Formula & Space group & System & Method & Remark & Surface energy [J m-2] \\
\hline
LuTaO$_{4}$ & P2/c, No. 13 & (001) surface plane, 10.5 Å film & PBEsol & doubtful: it includes the strain energy of another functional's geometry & 1.44 \\
half-Heusler ZrCoSb & F-43m & (110) surface, 6.5 Å film & MACE-MPA-0 (machine-learned potential) & - & 1.52 \\